Computed values

rVV10 gives ThSe₂Cl₂ (space group No. 12) a formation energy per atom of -1.7 eV per atom.
DFT-LDA predicts that the (100) surface of Pd2Te2SeS (space group P21) (18.3 Å film) (remark: doubtful: it includes the strain energy of another functional's geometry) has a surface formation energy of 0.5 J/m2.
TASK gives CaCdC₄N₄S₄ (space group No. 5) (remark: doubtful) a CBM effective mass of 2.06 mₑ.
HSEsol predicts that NaAcPb₂S₄ (space group No. 139) has a theoretical bandgap of 1.3 eV.